Calculated properties

Formula & Symmetry & Theory & Distance to the next valence band [eV] \\
\hline
ZnAlPS & No. 160 & r²SCAN & 0.00 \\
NaCl₃ & No. 62 & r²SCAN & 0.00 \\
Ag₂CdGeTe₄ & No. 82 & r2SCAN+rVV10 & 0.00 \\
ordered In₀.₅Al₀.₅Sb & No. 160 & r2SCAN+rVV10 & 0.00 \\
Zn₃V₂O₈ & No. 64 & r²SCAN & 0.07 \\
K₃As₂Br₆Cl₃ & No. 164 & r2SCAN+rVV10 & 0.72 \\
C26H32CaN2O14P2 & P-1 & r2SCAN+rVV10 & 0.00 \\
BiI₃ & No. 162 & r2SCAN+rVV10 & 0.00 \\
C₆H₁₆N₂O₁₀Te₂V₂ & No. 2 & r2SCAN+rVV10 & 0.27 \\
CuAsCl & No. 166 & r2SCAN+rVV10 & 0.14 \\
Na₃Sc₂RhO₆ & No. 12 & r²SCAN & 0.04 \\
LiCa₂BiSe₄ & No. 10 & r2SCAN+rVV10 & 0.00 \\
PbMgIn2Br6 & R3 & r2SCAN+rVV10 & 0.12 \\
KHSeO3 & P-1 & r²SCAN & 0.55 \\
Mg₂ScPN₄ & No. 31 & r²SCAN & 0.00 \\
Ba₃BeZr₆Cl₁₈ & No. 167 & r2SCAN+rVV10 & 0.00 \\